CdBr₂Cl₄ (#10); GGA-PBE; magnetic moment: 0.0 μ_B/atom
ScAg₄ (#87); r²SCAN; magnetic moment: 0.0 μ_B/atom
LuScAl₂O₆ (#164); r²SCAN; magnetic moment: 0.0 μ_B/atom
Nb₄CoCu (#124); r²SCAN; magnetic moment: 0.0 μ_B/atom
NaAlSiTe4 (I-4); r2SCAN+rVV10; magnetic moment: 0.0 μ_B/atom
Pd₅CdAs (#123); r2SCAN+rVV10; magnetic moment: 0.0 μ_B/atom
Li₈BaZn (#166); r²SCAN; magnetic moment: 0.0 μ_B/atom
Zr₆PdBi₂ (#189); r²SCAN; magnetic moment: 0.0 μ_B/atom
HoPd₂In Heusler compound; r²SCAN (remark: 4f moments left out); magnetic moment: 0.0 μ_B/atom
SrGeS₂ (#14); r2SCANh; magnetic moment: 0.0 μ_B/atom
LiYSnBr6 (P312); HSE06+D3; magnetic moment: 0.0 μ_B/atom
Be₂P₂Se₆ (#148); r2SCAN+rVV10; magnetic moment: 0.0 μ_B/atom
AsTe (C2/m); r²SCAN; magnetic moment: 0.0 μ_B/atom
Ge₄Te₃I₂ (#8); r2SCAN+D4; magnetic moment: 0.0 μ_B/atom
HfRuSi (#189); r2SCAN+rVV10; magnetic moment: 0.0 μ_B/atom
Ti₅B₄N₃ (#164); GGA-PBE; magnetic moment: 0.0 μ_B/atom